Computed values

Task: estimate the r²SCAN result for bulk GaAs (F-43m) in which Mg substitutes for 6.25% of the Ga (N_Mg = 1.4×10²¹ cm⁻³) (periodically repeated neutral dopants, lattice constants fixed at the undoped r2SCAN values, no SOC) (remark: not checked against measurements).
Answer: shift of the valence band edge on doping (aligned at the host's cores) 0.083 eV, spectral weight kept by the valence band edge 97 %, share of the valence band edge on Mg 0.7 %, shift of the conduction band edge on doping (aligned at the host's cores) 0.177 eV, spectral weight kept by the conduction band edge 91 % and share of the conduction band edge on Mg 0.4 %

Q: What does LAK on r2SCAN geometries give for SnO₂ (tetragonal, P42/mnm) with 1.04% F occupancy of the O site (5.7×10²⁰ cm⁻³) (periodically repeated neutral dopants, lattice constants fixed at the undoped r2SCAN values, no SOC) (remark: not checked against measurements)?
A: The shift of the valence band edge on doping (aligned at the host's cores) is -0.018 eV, the spectral weight kept by the valence band edge is 97 %, the share of the valence band edge on F is 0.0 %, the shift of the conduction band edge on doping (aligned at the host's cores) is -0.060 eV, the spectral weight kept by the conduction band edge is 99 % and the share of the conduction band edge on F is 0.2 %.